Computed values

Within PBE0-D3(BJ)/SMD//B3LYP-D4, the Si-N cleavage reaction in the SiN_x wet etch by aqueous NH3 (model cluster Si(NH2)2(OH)-NHSiH3) (3 additional explicit H₂O, etchant at 1 mol L⁻¹, associative reaction path) (remark: this method missed its lab check; in ωB97M-V/SMD it lies below a neighboring minimum, so is no barrier from that side) is found to have a free energy of the H-transfer transition state TS3 relative to the isolated reactants at 25 °C of 77.6 kJ/mol.
Within r2SCAN+rVV10, the reaction P-O + H2O → P-OH + H-O of one molecule with one P-O bond in amorphous Si28B6P4O75 (BPSG, 3 B : 2 P : 14 Si) (at one 1.58 Å bond picked for a low transition state, with the attacked P bonded to 4 O, and the leaving O to 1 P and 1 Si at an angle of 131° to the bond, at the transition state) (remark: the glass is a bond-switching model; other bonds change too; the highest of 3 saddles; the H passes by way of another atom; a higher saddle may lie on the way) is found to have a P···O separation of the attacked centre and the leaving atom of 2.23 angstrom, a distance between the attacked P and the O of the molecule of 1.58 angstrom, an O(molecule)–H(transferred) distance of 3.24 angstrom and a leaving O–transferred H separation of 1.70 angstrom.
Interstitial H in anatase TiO2 in I41/amd was studied in DD-RSH-CAM (remark: this method missed its lab check), where its most positive stable charge state equals 1 e and its lowest value of q among the stable charge states equals 0.00 e.
A native Ge interstitial in zinc-blende Si0.5Ge0.5 (atomically ordered alloy, net magnetization 1 μB/cell (q = +1), 0 μB/cell (q = 0), metastable structure at q = +1) was studied in r²SCAN (remark: one charge is never the lowest (negative U); the same atoms are lower as another defect; one vibration describes it poorly; one charge would lose its carrier to a band; such values missed their lab check), where its 1D effective phonon energy ħΩ, charge +1, +1/0 CCD equals 10 meV, its Huang–Rhys factor in charge state 0, starting from the geometry of charge state +1 equals 27, its 1D effective phonon energy ħΩ, charge 0, +1/0 CCD equals 15 meV and its emission FWHM at 0 K for electron capture in charge state +1 equals 0.11 eV.
Within transition-state theory on rev-vdW-DF2//r2SCAN+rVV10, the etch step (*N)2(*NH)SiF + NH3(g) → (*N)2SiF(NH2)···*NH2 (NH3 adding across the Si-N back bond (to *NH)) on β-Si3N4(0001) with 6.0 NH2 and 6.0 NH per nm² (1.50 nm² cell) (remark: r2SCAN+rVV10 missed its lab check on barriers; a higher saddle may lie on the way) is found to have a log10(r/s⁻¹) for barrier crossing per vacant site from the gas at 1 Torr and 25 °C of -28.8, a log10(r/s⁻¹) for barrier crossing per vacant site from the gas at 1 Torr and 250 °C of -15.6, a log10(r/s⁻¹) for barrier crossing per vacant site from the gas at 1 Torr and 600 °C of -8.4, a log10 of the forward rate constant (s⁻¹) at 25 °C, starting from the adsorbed reactant of -24.3, a log10 of the forward rate constant (s⁻¹) at 250 °C, starting from the adsorbed reactant of -9.4 and a log10 of the forward rate constant (s⁻¹) at 600 °C, starting from the adsorbed reactant of -1.4.
Within ωB97M-V//ωB97X-D3(BJ), gaseous RuO(OH) (name: hydroxooxoruthenium) (remark: a ground state's spin is unsure) is found to have a cation relaxation energy (E_relaxed − E_neutral geometry) of -0.14 eV and an anion energy change on optimisation from the neutral molecule's geometry of -0.10 eV.
Within transition-state theory on HSE06-D3(BJ)//r2SCAN+rVV10, the reaction [C2H6N]* + MoO2Cl2 → Cl* + [C2H6N]MoO2Cl at a full inhibitor layer of (dimethylamino)trimethylsilane (bound by SiMe3(NMe2) → SiC3H9* + C2H6N*; 0.8 per nm²) on bare amorphous HfO2 (1.19 nm² cell, gas at 10 Pa) (remark: not checked against measurements; from a constrained structure, not a true saddle; in the adsorbed product the ligand only bridges to the surface; one patch of a glass that a learned potential made; with estimated vibrations) is found to have a common logarithm of the rate coefficient for the reverse process (per second) at 400 °C of 10.6.
Within r2SCAN-D4//PBE0-D3(BJ), the gas-phase reaction Zr(MeCp)(NEtMe)3 → Zr(MeCp)(NEtMe)2 + NEtMe (remark: not checked against measurements) is found to have a bond dissociation enthalpy at 298 K of 321.3 kJ/mol.
Within r2SCAN+rVV10//rev-vdW-DF2, Cl-covered IrAl(110) surface with Al/Ir termination (atomic Cl adlayer) (simulation cell of 1.02 nm² in the surface plane) (remark: not checked against measurements; lies above a mixture of thinner and denser layers in rev-vdW-DF2) is found to have an E_form per adsorbate (mean, 10.8 nm⁻², Cl2(g) reference) of -1.66 eV.
Within DD-RSH-CAM, Cr replacing In in indium antimonide-I (remark: this method missed its lab check) is found to have a most positive stable charge state of 0.00 e and a lowest value of q among the stable charge states of -1 e.
A Ga atom (with a share of the trapped electrons; neighbours O at 1.84, 1.84 and 1.94 Å; nearest metal In at 2.70 Å; 3.44 Å from the defect) at interstitial H (charge -1; as a hydroxyl; nearest metals In at 2.6 Å, In at 2.8 Å, Ga at 2.9 Å, Ga at 3.0 Å and Ga at 3.4 Å) in a-In-Ga-O (cation ratio In:Ga = 1:2) was studied in r²SCAN (remark: such values missed their lab check; a learned potential made the glass; metals trap two of the electrons, and in HSE06 such forms are almost never as stable as charge +1), where its ⁷¹Ga quadrupole coupling constant (C_Q) equals 14.1 MHz and its quadrupolar asymmetry equals 0.41.
Within r²SCAN, Br replacing S at the I2 fault, (0001) plane, in cadmium sulphide in P63mc (defect charge of +1) is found to have a Q_Bader(Br), site nearest the fault plane of -0.59 e, a nearest-neighbour distance of Br at the site closest to the fault plane of 2.858 angstrom, a net atomic charge of Br from Bader analysis, far from the fault of -0.59 e and a dNN(Br) far from the fault of 2.856 angstrom.
titanium disilicide in Fddd (C54 structure, axes b < a < c, in biaxial tension in (001), equal strains in the plane, free along its normal) was studied in r²SCAN, where its in-plane normal stress σ_[100] at σ_max (+ for tension) equals 19.8 GPa, its normal stress along the in-plane direction transverse to [100] at the highest stress (tensile positive, compressive negative) equals 21.7 GPa, its shortest interatomic distance d(Si–Si) at the highest stress for pairs that were neighbours before straining equals 2.65 angstrom, its largest separation of initially neighboring silicon atoms at the highest stress reached equals 3.39 angstrom, its d_min(Ti–Si) at peak stress (neighbor pairs of the unstrained lattice) equals 2.58 angstrom and its largest separation of initially neighbouring titanium and silicon atoms at the highest stress reached equals 3.29 angstrom.
a single Cu atom adsorbed on a free-standing 1H-MoS2 monolayer containing one substitutional Nb at one Mo site was studied in rev-vdW-DF2 on r2SCAN+rVV10 geometries (remark: not checked against measurements), where its trans-sheet penetration energy barrier measured from the as-landed position equals 4.76 eV.
Within r2SCAN+rVV10, I_S in free-standing monolayer 2H-MoS2 (remark: a further charge may be stable) is found to have a stable charge state at midgap Fermi level of 1 e.
Within r2SCAN+rVV10, a gain peak (mostly the O-H stretch of OH bonded to Hf and Si) in the infrared difference spectrum (after less before, reacting groups only, field normal to the surface, 20 cm-1 line width) of the step Hf-O-H* + SiH3(NiPr2) → Hf-O-SiH3* + HNiPr2 (earlier: HfCl4 binds at O-H and loses Cl as HCl, then H2O replaces the grafted group's Cl with OH, releasing HCl (three times)) on hydroxylated (101) face of α-cristobalite SiO2 with 4.9 OH nm⁻² present as single silanols (lateral cell size 1.6 nm²) (remark: such values missed their lab check in r2SCAN+rVV10; the product may have lower forms) is found to have a harmonic wavenumber of 3703 cm^-1.